Computed values

LDA run on BiSi2TaO8 in I-4m2 (remark: doubtful: it includes the strain energy of another functional's geometry) finished: formation enthalpy = -2.75 eV atom⁻¹
revPBE run on GeSiO4 in Cmmm, Fe_Ge center, 1 in every 4 substituted finished: calculated electronic gap between occupied and empty levels = 0.413 eV
LDA run on Y2Sc3InN6 in C2/m finished: calculated bandgap = 0.52 eV
PBEsol run on TaWSe4, sheet finished: electronic density of states near the Fermi level (within about 0.4 eV) = 0.488 states/eV per atom
mBJ run on ScInN2 in R-3m, neutral Va_Sc center, cell size N_atoms = 28 finished: largest atomic spin magnetic moment = 0.338 μ_B
MACE-MPA-0 (machine-learned potential) run on ScAuGe in P63mc, (11-20)-oriented surface, 6.5 Å thick (remark: doubtful: the cells may differ in a second way, such as a distortion that only some of them made, so their differences needn't come from the stated change) finished: surface energy = 1.21 J/m^2
PBEsol run on NbMoCSi in P3m1, B_C center, dopant: B, 11.1% (remark: doubtful: the average over energy may be far from the value at the Fermi level itself, and can even change the other way) finished: electronic density of states near the Fermi level (within about 0.4 eV) = 0.610 states/eV per atom
PET-OMat-S (machine-learned potential) run on CuTiSn in P63mc, (10-10)-oriented surface, 11.5 Å thick finished: surface energy = 1.36 J/m^2
LDA run on Co, (0001)-oriented film, with a thickness of about 10 Å finished: magnetization M = 1.57 Bohr magnetons per atom
PBE run on W2C in P-31m, F substituting for C (site 1 of 2), 1 in 9 finished: electronic density of states near the Fermi level (within about 0.4 eV) = 0.595 states/eV per atom
r2SCAN run on AgIn, (100)-oriented film, thickness ≈ 7 Å, indices referred to the ordered cell, Al substituted for the outermost In finished: electronic density of states near the Fermi level (within about 0.2 eV) = 0.308 states/eV per atom
PBEsol run on Sn2CGe in R3m, In_Sn center (3-fold site), 1 in every 14 substituted finished: length of lattice vector a = 3.874 Å, c lattice constant = 19.96 Å, average bond length at the dopant site (3 nearest neighbors) = 2.360 Å, atomic volume change ΔΩ/Ω_0 = -0.753 %